We ran DFT-r2SCAN on the (21-31) surface of La3Pt2 (R-3) and found that its surface energy is 0.85 J/m2.
When the (010) face of Sc11GaAl12N24 (Pm, no. 6) is calculated with DFT-r2SCAN, the surface energy is 1.81 J/m2.
When Ag2CdSnTe2Se2 (C2, no. 5) is calculated with r2SCAN+rVV10, the net magnetic moment is 0.00 μB/atom.
We ran r2SCAN+D4, harmonic on aluminum arsenite (AlAsO3) (R-3, no. 148) and found that its lowest optical phonon at Γ (negative if imaginary) by r2SCAN is 192 cm⁻¹, its highest phonon at Γ without the LO shift by r2SCAN is 812 cm⁻¹, its lowest phonon among the waves that double the cell (negative if imaginary) by r2SCAN is 24 cm⁻¹, its most imaginary phonon (negative, or 0 if there is none) by r2SCAN is 0 cm⁻¹, its top of the phonon spectrum by r2SCAN is 856 cm⁻¹ and its mean phonon frequency by r2SCAN is 439 cm⁻¹.
We ran DFT-r2SCAN on the (01-12) surface of Fe3Ge2 (R-3m) and found that its work function is 4.61 eV.
We ran r2SCAN+rVV10 on HfTi3 (P6/mmm, no. 191) (spin-restricted) and found that its formation energy is 0.00 eV/atom.
When Ti3NbAs2 (I4mm) is calculated with DFT-r2SCAN, the bulk modulus is 158 GPa.
We ran DFT-r2SCAN on the (11-23) face of Nb2Mn3Al (P63/mmc, no. 194) and found that its surface energy is 2.39 J/m2.
We ran DFT-r2SCAN on the (010) surface of TaNb2W2 (Cmcm) and found that its adsorption energy of whole H2 in r2SCAN is -0.23 eV.
When La2TeI2 (R-3m, no. 166) is calculated with r2SCAN+D4, the net magnetic moment is 0.00 μB/atom.
We ran the study of doping limits (r2SCAN, against HSE06's band edges) on CuZn2AlSe4 (I-42m, no. 121) and found that its n-type doping limit below the conduction-band bottom is 0.88 eV, its p-type doping limit above the valence-band top is 0.30 eV and its lower doping limit is 0.30 eV.
When Bi3ScO6 (Ia-3, no. 206) is calculated with DFT-r2SCAN, the density is 8.10 g/cm³, the energy above competing phases is 123 meV/atom and the cohesive energy is 4.60 eV/atom.
When the (-111) face of Te17Se12 (P1, no. 1) is calculated with r2SCAN+rVV10 (remark: may be polar), the surface energy is 0.25 J/m2.
We ran optB86b-vdW on germanium monosulfide (GeS) (Cmcm, no. 63) and found that its formation energy is -0.24 eV/atom. In experiments on GeS (orthorhombic, Pnma), the formation enthalpy is -69 kJ/mol.
When FeSn16(BF4)7F28 (Cm, no. 8) is calculated with r2SCAN+rVV10, the density is 4.21 g/cm³, the energy above competing phases is 14 meV/atom and the cohesive energy is 4.62 eV/atom.
We ran DFT-HSE06 on NaFeO2 (P41212) and found that its calculated least direct gap is 4.68 eV, its density is 3.29 g/cm³ and its energy above competing phases is 7 meV/atom. Experiment gives NaFeO2 (phase not stated) a density of 4.05 g/cm³.